Calculated properties

With r2SCAN, we obtain for ordered Ta₀.₇₅Nb₀.₂₅As₀.₂₅P₀.₇₅ in Cm, #8 a maximum zone-centre vibrational frequency of the computational cell of 400.7 1/cm and an energy relative to the composition-weighted average of Nb₄AsP₃ and Ta₄AsP₃ in their Cm forms of 0.562 meV per atom.
With PBEsol, we obtain for GaLaSe₂ in R3̄m, #166 a computed Eg (direct) of 1.489 eV.